Computed values

| Crystal | Space group | System | Method | Remark | Substitutional energy [eV] |
|---|---|---|---|---|---|
| Nb2TaGe2 | P4/mbm | In replacing Ge, site fraction 1/12 | DFT-r2SCAN | - | 1.6 |
| AlInZnTe4 | I-4 | Tl replacing In, site fraction 1/8 | DFT-HSE06 | doubtful: it includes the strain energy of another functional's geometry | 0.8 |
| Ti5Si3 | P63/mcm | Pt substituting for Si, 1 in 12 | PET-OMAD-S (machine-learned potential) | - | 0.6 |
| SrBaGeSe4 | P2_1/m | Pb replacing Ge, site fraction 1/4 | DFT-HSE06 | doubtful: it includes the strain energy of another functional's geometry | 1.3 |